{"compound": "hexagonal La2O3", "space_group": "P-3m1", "system": "V_O, charge -2, spin 1, on the O site with 4 La at a mean 2.39 Å, about C3v symmetry", "method": "DD-PBE0 on HSE06 geometries", "spin population summed over all La atoms [electrons]": 1.19, "spin population summed over all O atoms [electrons]": 0.81}
{"compound": "m-ZrO2", "system": "La_Zr, charge +2, spin 3/2, about C1 symmetry", "method": "DD-PBE0 on HSE06 geometries", "remark": "a lower, rearranged state exists", "spin population summed over all La atoms [electrons]": 0.04, "spin population summed over all O atoms [electrons]": 3.07, "spin population summed over all Zr atoms [electrons]": -0.11}